Calculated properties

- tetragonal AlPdAgZr [I4̄m2], on the lattice of ZrRhPdAl: GGA-PBEsol resistivity times mean free path, ρλ (in the basal plane) 18.05 10⁻¹⁶ Ω m², resistivity times mean free path, ρλ (along c) 28.56 10⁻¹⁶ Ω m²
- NiAs-type NbS: r²SCAN resistivity times mean free path, ρλ (in the basal plane) 7.529 10⁻¹⁶ Ω m², resistivity times mean free path, ρλ (along c) 8.721 10⁻¹⁶ Ω m²
- rhombohedral Mo₂TaN₃ [R32]: GGA-PBEsol resistivity times mean free path, ρλ (in the basal plane) 7.983 10⁻¹⁶ Ω m², resistivity times mean free path, ρλ (along c) 6.303 10⁻¹⁶ Ω m², Poisson's ratio (Hill average) 0.270, longitudinal speed of sound in a polycrystal 7.515 km/s, transverse speed of sound in a polycrystal 4.218 km/s, elastic Debye temperature 645.4 K
- rhombohedral Zn [R3̄m]: GGA-PBEsol resistivity times mean free path, ρλ (in the basal plane) 7.118 10⁻¹⁶ Ω m², resistivity times mean free path, ρλ (along c) 6.739 10⁻¹⁶ Ω m²
- rhombohedral CdB [R3̄m]: GGA-PBEsol resistivity times mean free path, ρλ (in the basal plane) 8.277 10⁻¹⁶ Ω m², resistivity times mean free path, ρλ (along c) 11.16 10⁻¹⁶ Ω m²
- hcp Al: GGA-PBEsol resistivity times mean free path, ρλ (in the basal plane) 4.949 10⁻¹⁶ Ω m², resistivity times mean free path, ρλ (along c) 4.433 10⁻¹⁶ Ω m²
- In [I4/mmm], -2% uniaxial strain along [001]: DFT-LDA resistivity times mean free path, ρλ (in the basal plane) 7.256 10⁻¹⁶ Ω m², resistivity times mean free path, ρλ (along c) 7.003 10⁻¹⁶ Ω m²
- Au, +1.5% uniaxial strain along [001]: WC resistivity times mean free path, ρλ (in the basal plane) 8.431 10⁻¹⁶ Ω m², resistivity times mean free path, ρλ (along c) 8.370 10⁻¹⁶ Ω m²
- tetragonal AgAuHf [I4mm]: BEEF-vdW resistivity times mean free path, ρλ (in the basal plane) 21.35 10⁻¹⁶ Ω m², resistivity times mean free path, ρλ (along c) 39.59 10⁻¹⁶ Ω m²
- trigonal PdRu [P3̄m1]: r²SCAN resistivity times mean free path, ρλ (in the basal plane) 5.373 10⁻¹⁶ Ω m², resistivity times mean free path, ρλ (along c) 8.876 10⁻¹⁶ Ω m²
- tetragonal Au₂Hf [I4/mmm]: r²SCAN resistivity times mean free path, ρλ (in the basal plane) 17.75 10⁻¹⁶ Ω m², resistivity times mean free path, ρλ (along c) 29.29 10⁻¹⁶ Ω m²
- Mo, -3% uniaxial strain along [001]: DFT-LDA resistivity times mean free path, ρλ (in the basal plane) 5.889 10⁻¹⁶ Ω m², resistivity times mean free path, ρλ (along c) 5.696 10⁻¹⁶ Ω m²